1. CsRbNiF6 (F-43m, #216), Sr(Rb) center, 1 out of 4: PBE net spin magnetization integrated over the cell 1 μ_B, highest spin moment of any atom 0.202 μ_B
2. ordered Sn0.25Si0.75O2 (Immm, #71), neutral V(Si) center (6-fold site), periodic cell with 36 atoms: PBE net spin magnetization integrated over the cell 3.905 μ_B, highest spin moment of any atom 0.460 μ_B
3. VF4, Sc(V) center in a sheet, 1 out of 4: LDA net spin magnetization integrated over the cell 2 μ_B, highest spin moment of any atom 0.763 μ_B
4. LaYGeO5 (Pc, #7), As(O) center (site 4 of 10), 1 out of 20: optB88-vdW net spin magnetization integrated over the cell 1 μ_B, highest spin moment of any atom 0.626 μ_B
5. MgTe (F-43m), Sb substituting for Mg, 12.5% Sb: PBE+D3 (remark: doubtful) net spin magnetization integrated over the cell 0.432 μ_B, highest spin moment of any atom 0.136 μ_B
6. HfTi2VO8 (P2/m, #10), neutral Vac(O) center (next to 2 Ti and 1 V), periodic cell with 24 atoms: r2SCAN net spin magnetization integrated over the cell 4 μ_B, highest spin moment of any atom 1.762 μ_B
7. MnAl2O4 spinel, Ag(Mn) center, 1 out of 8: r2SCAN (remark: doubtful: the moment doesn't fit the electron count, so bands are partly filled on this k-mesh) net spin magnetization integrated over the cell 5.262 μ_B, highest spin moment of any atom 3.916 μ_B
8. ordered Ga0.5Al1.5O3 (R3, #146), neutral V(Al) center (site 3 of 3), periodic cell with 70 atoms: r2SCAN net spin magnetization integrated over the cell 3 μ_B, highest spin moment of any atom 0.504 μ_B